Crystal & Space group & System & Method & Remark & Result \\
\hline
Fe2PdPtTe8 & C2/m & +2% biaxial strain in the (001) plane, other dimensions held & PET-OMat-S (machine-learned potential) & - & ΔE vs. the undeformed cell 5.368 meV/atom; average in-plane stress (tensile positive) 1.651 GPa \\
YbMn2Pb2 & I4/mmm, no. 139 & - & DFT (PBEsol) & not the ground state; without LO-TO splitting & maximum zone-center phonon frequency (no LO-TO splitting) 215 cm-1 \\